Calculated properties

GaAlS3 (space group R3c)
functional: PBEsol
B0: 99 GPa

Ti8AlVC3N3 (space group P3m1)
functional: PET-OMAD-S (machine-learned potential)
B0: 183 GPa

Zr3WO8 (space group P-4m2)
functional: PET-OMat-S (machine-learned potential)
B0: 184 GPa

B4PN3 (space group P-43m)
functional: GFN1-xTB (tight binding)
B0: 293 GPa

In4AlP2As3 (space group R3m)
functional: PET-OMat-S (machine-learned potential)
B0: 54 GPa

RuNiPtAl3 (space group C2/m)
functional: PET-OMat-S (machine-learned potential)
B0: 179 GPa

ZrRuNiSi2 (space group I-4m2)
functional: PBE
B0: 183 GPa

ordered Cs0.5Rb0.5Br (space group P4/mmm)
functional: SevenNet-l3i5 (machine-learned potential)
B0: 14 GPa